## In₂O₃ in the amorphous state, 12 O atoms (those within 4 Å of the defect) at an O vacancy holding one H (charge +1; as H on metal; the missing O was bonded to 4 In; nearest metals In at 1.9 Å, In at 2.2 Å, In at 2.2 Å, In at 2.7 Å and In at 3.4 Å)
r2SCAN results
remark: not checked against measurements; a learned potential made the glass; without the cell's charged background, about 0.2 eV higher per unit of positive charge
mean O 1s binding energy shift in the initial-state approximation, relative to the same atoms without the defect: 0.09 eV

## Ta₄N₅ (I4/m), indium substitutional on nitrogen, lowest of the nonequivalent sites, elemental-reference or zero-vacancy-energy bounds for the rich limits, equilibrium with other compounds disregarded
optB86b-vdW on r2SCAN geometries results
remark: not checked against measurements
dissolution energy of In from bulk In (Ta-rich): 3.90 eV
dissolution energy of In from bulk In (N-rich): 5.95 eV

## IGZO (P2/m), fluorine-lithium pair (Fᵢ–Li_Zn), Ga and Zn ordered in rows, charge +1, spin 3/2, about C1 symmetry, nucleus: O with 2 Ga at 1.83 to 2.05 Å and 1 Zn at 2.21 Å, with the most spin
PBEsol on HSE06 geometries results
isotropic ¹⁷O hyperfine constant A_iso: -9.26 MHz
anisotropic part b of the ¹⁷O hyperfine interaction (A∥ = a_iso + 2b): -24.4 MHz
CQ(¹⁷O): -5.99 MHz
N↑ − N↓ in the atom's Voronoi cell: 0.479 electrons

## dissociation of Al(CH₃)₂Cl* into Al(CH₃)₂* and Cl* on the Al-terminated Al₃Ti(110) surface precovered with 17.1 Al atoms/nm², slab area 1.4 × 10⁻¹⁴ cm² per cell
harmonic transition-state theory on RPBE//rev-vdW-DF2 results
remark: may be too fast, as any rise to the separated fragments isn't counted
base-10 logarithm of the forward reaction rate constant in s⁻¹ at 200 °C: 10.2
base-10 logarithm of the forward reaction rate constant in s⁻¹ at 300 °C: 10.7
base-10 logarithm of the forward reaction rate constant in s⁻¹ at 400 °C: 11.1
log10 of the reactive sticking coefficient at 300 °C: -5.0

## gas-phase dissociative ionization e⁻ + Pd(MeCp)(allyl) → Pd(allyl)⁺ + MeCp + 2 e⁻
B2GP-PLYP-D3(BJ)//ωB97X-D3(BJ) results
remark: not checked against measurements
reaction threshold energy from thermochemistry at 0 K: 9.65 eV

## silicon (Fd3̄m), Cr_i at the core of the vacancy-type Frank partial dislocation, Burgers vector 1/3⟨111⟩, line along ⟨110⟩, fault plane (111), core structure: 5/7 ring, with every atom fourfold, one defect per 15.4 Å of line
r2SCAN results
Cr nearest-neighbour distance at the dislocation core (q = +1): 2.50 Å
Loewdin partial charge of the chromium atom at the dislocation core, for overall defect charge +1: 0.73 e
Hirshfeld magnetic moment of Cr at the dislocation core in charge state +1: 3.54 μ_B
distance from the dislocation core center to the most stable site, q = +1: 2.1 Å
ΔV/V (Voronoi) of its most favorable site in the clean core (q = +1): 5.0 %

## Ga7AlAs8 (F-43m), Pb on Al's site, an ordered alloy
DD-RSH-CAM results
remark: this method missed its lab check
highest thermodynamically stable charge state: 1 e
lower limit of the stable charge states: 0.00 e

## clean rutile SnO₂(110), F atom (in F5Mo; bonded to Mo; F-Mo 1.85 Å) of reacted MoF6 (split into F5Mo (on O and Sn) and F (on Sn)), coverage 0.78 × 10¹⁴ cm⁻²
r2SCAN on r2SCAN+rVV10 geometries results
remark: other products may be lower; less sure, as electrons probably drifted into a level that the hole pulls down
Bader atomic charge q(F) in the core-hole final state, hole charge counted: 0.06 e
gain in QTAIM electron population of the adsorbate due to the core hole (exaggerates the charge transfer): 0.45